- c-BP, shear strain of +3.38% between the [110] and [001] directions: PBE+D4 hole effective mass (harmonic mean over directions) 0.291 m0, strain energy 7.955 meV/atom, shear stress 6.606 GPa